compound  space group  system  functional  remark  surface energy [J/m2]
PaTlO3  Pm-3m, no. 221  (310) slab  DFT-PBEsol  -  0.89
Ni3Ca  R-3m, no. 166  (10-10) slab  r2SCAN+rVV10  -  1.75
Pb2B2O5  P2_1/c, no. 14  (110) slab  r2SCAN+rVV10  perhaps lowered by a distortion  0.58
RuHf8Te6  Pmmn, no. 59  (001) slab  DFT-r2SCAN  -  0.55
Zr3ON  C2/m, no. 12  (001) slab  DFT-r2SCAN  -  1.60
KHf3Te6  P-3m1  (0001) surface  DFT-r2SCAN  -  0.05
BeFe4Dy  P6/mmm, no. 191  (11-22) slab  DFT-r2SCAN  -  2.00
Ni3Fe7  P4/mmm, no. 123  (105) slab  DFT-r2SCAN  -  2.39
alpha-niobium subcarbide  Pnma, no. 62  (102) slab  DFT-r2SCAN  -  3.14
Fe4CoSi  P4/mmm  (001) surface  DFT-r2SCAN  -  2.26
B2 MgSc  Pm-3m, no. 221  (310) slab  DFT-r2SCAN  -  1.24
aluminium niobate  P2/c, no. 13  (011) slab  DFT-r2SCAN  -  1.22
ScCu3Al2  P63/mmc  (10-12) surface  DFT-r2SCAN  -  1.70
GeSiS4  I-4  (100) surface  r2SCAN+rVV10  may be polar  0.77
W2Si  I4/mcm  (211) surface  r2SCAN+rVV10  -  2.91
Al5Ag3Ba  Cmcm, no. 63  (100) slab  DFT-PBEsol  -  0.98